Calculated properties

Au3Ag2 (P4/m), neutral Ag-on-Au antisite (next to 8 Ag and 4 Au), 30-atom cell by r2SCAN → density of states within about 0.4 eV of the Fermi level 0.248 states/eV per atom
MgAg8Sn2 (#12) by PBEsol → density of states within about 0.4 eV of the Fermi level 0.271 states/eV per atom, shear modulus (Hill average) 22.57 GPa, Young's modulus (Hill average) 62.75 GPa, Poisson's ratio (Hill average) 0.390, longitudinal speed of sound in a polycrystal 3.643 km/s, transverse speed of sound in a polycrystal 1.547 km/s
Sr3Ag2 (#148) by HISS → density of states within about 0.4 eV of the Fermi level 0.612 states/eV per atom
ScCu4Al (#216), neutral Cu-on-Sc antisite defect, periodic cell with 24 atoms by MS-PBEl → density of states within about 0.4 eV of the Fermi level 0.368 states/eV per atom
IrPtSi (#216), Bi substituting for Si, substituted fraction x = 1/8 by HSE06 → density of states within about 0.4 eV of the Fermi level 0.256 states/eV per atom
Au6Si (#123), Pt substituting for Au (site 2 of 3), substituted fraction x = 1/24 by AM05 → density of states within about 0.4 eV of the Fermi level 0.351 states/eV per atom
Ti17MoSi6C6 (#38) by TPSS → density of states within about 0.4 eV of the Fermi level 0.582 states/eV per atom
Sr2PdPt3Sb4 (#115), neutral Pd-on-Sb antisite defect (site 3 of 3), periodic cell with 30 atoms by r2SCAN+SOC → density of states within about 0.4 eV of the Fermi level 0.448 states/eV per atom
La2Ag2Sn3 (#11), neutral Sn vacancy (6-fold site), periodic cell with 28 atoms by SG4 → density of states within about 0.4 eV of the Fermi level 0.398 states/eV per atom
rhombohedral antimony, substitutional Au impurity, doped with 1.85% gold by HSE06 → density of states within about 0.4 eV of the Fermi level 0.194 states/eV per atom
SrPd2Sb (#59) by HSE06 → density of states within about 0.4 eV of the Fermi level 0.329 states/eV per atom
AuAl (#187), Sn substituting for Al, substituted fraction x = 1/12 by HSE06 → density of states within about 0.4 eV of the Fermi level 0.236 states/eV per atom
Ti9ZnIn2 (#123), neutral Ti vacancy (site 3 of 4), periodic cell with 24 atoms by HSE06 → density of states within about 0.4 eV of the Fermi level 0.825 states/eV per atom
Ti2AgAl5 (#123) by HSE03 → density of states within about 0.4 eV of the Fermi level 0.341 states/eV per atom
Ba3Co4Ge4 (#217), neutral Ba vacancy, periodic cell with 33 atoms by SOGGA → density of states within about 0.4 eV of the Fermi level 0.885 states/eV per atom
CuHf2Bi3 (#115), Hg substituting for Cu, substituted fraction x = 1/4 by r2SCAN+SOC → density of states within about 0.4 eV of the Fermi level 0.503 states/eV per atom
Ir4AlIn2Sn3 (#10) by OFR2 → density of states within about 0.4 eV of the Fermi level 0.352 states/eV per atom
W2TiSi2C5 (#156) by r2SCAN+SOC → density of states within about 0.4 eV of the Fermi level 0.388 states/eV per atom
NiAl2O4 (I41/amd), W substituting for Ni, 1 in 4 by PBEsol (remark: doubtful) → density of states within about 0.4 eV of the Fermi level 0.352 states/eV per atom, spin polarisation near the Fermi level -99.03 %, net spin moment of the cell 2 μB
Ti2Rh (I4/mmm), Ga substituting for Rh, 1 in 9 by vdW-DF-cx → density of states within about 0.4 eV of the Fermi level 0.673 states/eV per atom
Co2Pd3Ni (#1) by PBEsol → density of states within about 0.4 eV of the Fermi level 1.183 states/eV per atom, spin polarisation near the Fermi level -64.52 %, largest spin moment on one atom 1.944 μB
Y5Ge3 (#193), K substituting for Y (8-fold site), substituted fraction x = 1/20 by HISS → density of states within about 0.4 eV of the Fermi level 0.305 states/eV per atom
Mg2Sc3Ag (P4/mmm), Li substituting for Ag, 11.1% Li by r2SCAN → density of states within about 0.4 eV of the Fermi level 0.943 states/eV per atom
YFeIn5 (#123), neutral Y-on-In antisite defect (12-fold site), periodic cell with 28 atoms by PBEsol → density of states within about 0.4 eV of the Fermi level 0.543 states/eV per atom, net spin moment of the cell 0.000 μB, largest spin moment on one atom 1.953 μB